Calculated properties

1. diamond cubic Si (Fd-3m), interstitial Rh, charge 0, spin 1/2, about C2v symmetry, nucleus: Si with 4 Si at 2.36 Å, 6.05 Å from the atom with the most spin, mean of 4 alike: DD-PBE0 on HSE06 geometries (remark: sensitive to the k-mesh) net spin within the atom's Voronoi cell 0.006 electrons
2. 3C-SiC (F-43m, cubic), O–vacancy defect pair (OC–VC), 3C polytype, charge +1, spin 1/2, about Cs symmetry, nucleus: Si with 3 C at 1.87 to 1.91 Å and 1 Si at 2.63 Å, with the most spin, mean of 2 alike: r2SCAN on HSE06 geometries net spin within the atom's Voronoi cell 0.222 electrons